Simulation summary

Hf₆Fe₅Co(001) (Immm), 6.6 Å thick by PBEsol+DMFT → largest screened d-shell local moment in the paramagnetic phase 0.624 Bohr magnetons, max. instantaneous d moment 1.827 Bohr magnetons, quasiparticle mass enhancement 1.631
LaTiAlGe₂(100) (I4̄m2), 4.1 Å thick by PBEsol+DMFT → largest screened d-shell local moment in the paramagnetic phase 0.232 Bohr magnetons, max. instantaneous d moment 1.647 Bohr magnetons
RbCoF₃ (P4/mmm) by PBEsol+DMFT → largest screened d-shell local moment in the paramagnetic phase 2.928 Bohr magnetons, max. instantaneous d moment 2.940 Bohr magnetons
Nb₂B₃ (C2/c), tantalum substituting for niobium (12-fold site), 1 in every 20 substituted by PBEsol+DMFT → largest screened d-shell local moment in the paramagnetic phase 0.094 Bohr magnetons, max. instantaneous d moment 1.684 Bohr magnetons